According to rev-vdW-DF2, HfTi3CrC5 (R3m) has a N(E) within ~0.4 eV of EF of 0.412 states/eV per atom.

At the PBEsol level, the neutral Ca_i defect in tetragonal Ca2Pt4AgGa3 (P-4m2) (supercell size: 40 atoms) shows a N(E) within ~0.4 eV of EF of 0.341 states/eV per atom.

According to mBEEF, tetragonal HfTi4MoSi4 (P4/m) has a N(E) within ~0.4 eV of EF of 0.496 states/eV per atom and a mixing enthalpy with respect to P4/m Hf5MoSi4 and P4/m Ti5MoSi4 of 29.57 meV/atom.

According to PBEsol, the Ta_Zr defect in cubic ZrNbW4 (F-43m) (sublattice concentration 1/4) has a N(E) within ~0.4 eV of EF of 0.727 states/eV per atom.

At the PBEsol level, the Ta_Zr defect (13-fold site) in trigonal Zr6RuBi2 (P31m) (sublattice concentration 1/18) shows a N(E) within ~0.4 eV of EF of 0.894 states/eV per atom.

According to vdW-DF3-opt2, the Pb_Ga defect (site 3 of 4) in rhombohedral Ga4AlN2P3 (R3m) (sublattice concentration 1/12) has a N(E) within ~0.4 eV of EF of 0.175 states/eV per atom.

At the r2SCAN level, tetragonal YSc2Rh3 (P4/mmm) shows a N(E) within ~0.4 eV of EF of 0.411 states/eV per atom.

At the optB88-vdW level, the Nb_Pt defect (site 1 of 2) in trigonal SnPt3Se8 (P-3m1) (sublattice concentration 1/9) shows a N(E) within ~0.4 eV of EF of 0.216 states/eV per atom.

At the HSE06 level, tetragonal VNi12Sb3 (P4/mmm) shows a N(E) within ~0.4 eV of EF of 0.497 states/eV per atom.

At the HSE06 level, SrHg3 (P63/mmc) shows a N(E) within ~0.4 eV of EF of 0.448 states/eV per atom.

According to r2SCAN, the Pb_Sn defect in tetragonal AgSn2 (I4/mmm) (sublattice concentration 1/18) has a N(E) within ~0.4 eV of EF of 0.371 states/eV per atom.

At the r2SCAN+D3(BJ)+SOC level, Al substituting for Sn in IrSn (P-3m1) (1 in 18) shows a N(E) within ~0.4 eV of EF of 0.438 states/eV per atom.

According to r2SCAN, the Sn_Bi defect in cubic Pd6BBi2 (Fm-3m) (sublattice concentration 1/8) has a N(E) within ~0.4 eV of EF of 0.553 states/eV per atom.

According to HSE06, ZrNi2Zn3 (P6/mmm) has a N(E) within ~0.4 eV of EF of 0.449 states/eV per atom.

At the r2SCAN level, the Al_Si defect (5-fold site) in orthorhombic LaFeSi2 (Cmcm) (sublattice concentration 1/16) shows a N(E) within ~0.4 eV of EF of 0.577 states/eV per atom.

At the r2SCAN level, monoclinic Zr5Se5O3 (Cm) shows a N(E) within ~0.4 eV of EF of 0.300 states/eV per atom.